α-cristobalite SiO2(101) with 4.9 single silanols per nm², gain peak (mostly the antisymmetric N-C stretch of CH3 bonded to N; the higher in wavenumber of 2 such) in the infrared difference spectrum (after less before, reacting groups only, field normal to the surface, 20 cm-1 line width) of the step Hf-O-H* + SiH(NMe2)3 → Hf-O-SiH(NMe2)2* + HNMe2 (earlier: HfCl4 binds at O-H and loses Cl as HCl, then H2O replaces the grafted group's Cl with OH, releasing HCl (three times)), 1.6 nm² cell; r2SCAN+rVV10 (remark: not checked against measurements; the product may have lower forms); increase in IIR per cell, reported as one line of the same peak amplitude 62 km/mol
hydroxylated α-Al2O3(0001) slab bearing 15.3 bridging OH per square nanometer of surface, gain peak (mostly the O-H stretch of hydrogen-bonded OH bonded to two Al) in the infrared difference spectrum (after less before, reacting groups only, field normal to the surface, 20 cm-1 line width) of the step O-H* + SiH3(NSi2H6) → O-SiH3* + disilazane, 1.4 nm² cell; r2SCAN+rVV10 (remark: not checked against measurements; the product may have lower forms); increase in IIR per cell, reported as one line of the same peak amplitude 52 km/mol
hydroxylated bixbyite Y2O3(111), with 3.1 bridging OH per nm², gain peak (mostly the antisymmetric C-H stretch of CH3 bonded to Si; the higher in wavenumber of 2 such) in the infrared difference spectrum (after less before, reacting groups only, field normal to the surface, 20 cm-1 line width) of the step O-H* + SiMe3(NMe2) → O-SiMe3* + HNMe2, 1.9 nm² cell; r2SCAN+rVV10 (remark: not checked against measurements; the product may have lower forms); increase in IIR per cell, reported as one line of the same peak amplitude 16 km/mol
pristine hexagonal La2O3(0001), gain peak (mostly the antisymmetric C-H stretch of CH3 bonded to N; the higher in wavenumber of 2 such) in the infrared difference spectrum (after less before, reacting groups only, field normal to the surface, 20 cm-1 line width) of the step SiMe3(NMe2) → SiMe3* + NMe2*, 1.2 nm² cell; r2SCAN+rVV10 (remark: not checked against measurements; the product may have lower forms); increase in IIR per cell, reported as one line of the same peak amplitude 10 km/mol
Ge(111), with one H on each top Ge atom, gain peak (mostly the antisymmetric C-H stretch of CH3 bonded to Si) in the infrared difference spectrum (after less before, reacting groups only, field normal to the surface, 20 cm-1 line width) of the step Ge-H* + SiMe3(NMe2) → Ge-SiMe3* + HNMe2, 1.2 nm² cell; r2SCAN+rVV10 (remark: not checked against measurements; the product may have lower forms); increase in IIR per cell, reported as one line of the same peak amplitude 15 km/mol